Computed values

We ran r²SCAN on orthorhombic ZnInGeAs3 [#21] and found that its crystallographic density D_x is 5.41 g/cm3, its energy relative to competing phases is 35 meV/atom, its cohesive energy E_c is 2.97 eV atom⁻¹ and its density of states at the Fermi level is 0.00 per eV per atom.